Calculated properties

## TiMo2 (001) (No. 69), film thickness 13.1 Å
DFT (r2SCAN) results
average DOS within approximately ±0.2 eV of the Fermi level: 0.969 states/eV per atom

## Sb6SeTe8 (No. 8)
PET-OMAD-S+D3(BJ) (machine-learned potential) results
formation energy: -0.1 eV/atom

## LiNbO3-type lithium metatantalate
GW (G₀W₀@PBE) results
theoretical Eg: 5.2 eV
experiment: band gap = 4.8 eV

## Tl2Ti2AsPSe10 (No. 8)
DFT-PBEsol results
remark: doubtful: it includes the strain energy of another functional's geometry
formation energy: -0.5 eV/atom

## NbWSe3Te (Pm)
PBE+D3(BJ) results
lattice constant a: 5.885 Å
cell length b: 3.371 Å
length of lattice vector c: 13.07 Å
conventional unit-cell parameter β: 90.21 degrees

## α-elemental chromium (110), film thickness 16.1 Å
DFT-PBE results
remark: doubtful
WF: 4.8 eV
experiment: Cr (Im-3m): work function = 4.38 eV (298 K, surface abraded in Ar, relative to Hg at 4.52 eV, contact potential difference)

## In2AlGaO6 (No. 146)
DFT-PBEsol results
theoretical Eg: 2.0 eV

## ZnNi3O4 (R-3m)
PBEsol+U results
largest single-site spin moment (m_max): 1.615 Bohr magnetons

## ScInAlN3 (11-20) (No. 156), film thickness 6.2 Å
revPBE results
EA: 3.7 eV

## SrCaScVO6 (No. 82)
DFT-PBEsol results
frequency of the highest optical mode at Γ in the computed cell: 798.0 cm^-1

## GaAlO3, Zn substituting for Ga in a sheet, 1 in 7
r²SCAN+rVV10 results
remark: doubtful: it includes the strain energy of another functional's geometry
energy of substitution: 1.9 eV

## HfSnO4 (100) (No. 65), film thickness 13.4 Å
DFT (r2SCAN) results
EA: 5.8 eV

## delta-Pd2Al3 (P-3m1), (0001) surface, 20.9 Å film
DFT (r2SCAN) results
remark: doubtful: it includes the strain energy of another functional's geometry
surface energy γ: 1.6 J m⁻²

## In6As2Sb3P (No. 8)
PET-OMat-S (machine-learned potential) results
formation energy: 0.0 eV/atom

## MgCuZnO3 (11-20) (No. 156), film thickness 8.0 Å
DFT-PBEsol results
total magnetic moment per atom: 0.2 Bohr magnetons per atom

## SnGe4Si (P3m1)
DFT (r2SCAN) results
remark: doubtful
average DOS within approximately ±0.2 eV of the Fermi level: 0.021 states/eV per atom

## Ca3MgF8 (No. 221)
WC results
theoretical Eg: 6.3 eV

## corundum-type diindium trioxide (0001), film thickness 4.9 Å
PBE+D3 results
VBM depth below vacuum: 5.6 eV
experiment: In2O3 (Ia-3): ionisation energy = 8.15 eV

## TiVO4 (010) (No. 65), film thickness 9.9 Å
vdW-DF2 results
total magnetic moment per atom: 0.2 Bohr magnetons per atom

## InAlO3 (11-20) (No. 160), film thickness 8.1 Å
DFT (LDA) results
remark: doubtful: it includes the strain energy of another functional's geometry
surface energy γ: 1.6 J m⁻²

## InGa5N6 (No. 156), C on the N site (site 1 of 6), on 1 of 18 sublattice sites
MACE-MPA-0 (machine-learned potential) results
energy of substitution: 2.6 eV

## Sc3InN4 (No. 47), neutral vacant N site (site 1 of 3), simulation box of 32 atoms
DFT (r2SCAN) results
average nearest-neighbor outward relaxation at the defect site: 0.083 Å
largest host-atom relaxation distance: 0.089 Å

## CrS2 (chromium disulfide) (No. 122), (110) slab, film thickness 7.2 Å
DFT (LDA) results
WF: 5.6 eV

## γ-GaSe (R3m), neutral Se-on-Ga antisite (site 2 of 2), 28-atom cell, Se-rich
PBE+D3(BJ) results
defect formation enthalpy ΔHf: 1.7 eV

## WTiC2 (No. 187)
DFT (r2SCAN) results
lattice constant a: 3.594 Å
length of lattice vector c: 4.260 Å

## SiGe5N8 (Pm)
DFT (r2SCAN) results
formation energy: -0.3 eV/atom

## LiSc2Ga2 (P4/mbm), Hf substituting for Sc, 1 in 12
rev-vdW-DF2 results
remark: doubtful: it includes the strain energy of another functional's geometry
energy of substitution: 0.3 eV

## CaCl2 (Fm-3m), (111) surface, 15.3 Å film
PW91 results
VBM depth below vacuum: 7.4 eV

## ZrN (zirconium(III) nitride), (10-10) thin film, thickness ≈ 8 Å, Ta substituted for the outermost Zr
DFT-PBE results
remark: doubtful
average DOS within approximately ±0.2 eV of the Fermi level: 0.318 states/eV per atom

## HfTiNbN3 (No. 107)
RPBE results
average DOS within approximately ±0.2 eV of the Fermi level: 0.358 states/eV per atom

## Mo2SSe3 (Pmn21), sheet, 2 layers
r²SCAN+D3(BJ) results
remark: doubtful
VBM depth below vacuum: 5.7 eV

## hexagonal tantalum disilicide (0001), film thickness 6.6 Å
DFT-PBE results
average DOS within approximately ±0.2 eV of the Fermi level: 0.829 states/eV per atom